First-principles data

Task: estimate the r²SCAN result for BaSr2SiO5 in I4/mcm.
Answer: shear modulus 57 GPa and Young's modulus 143 GPa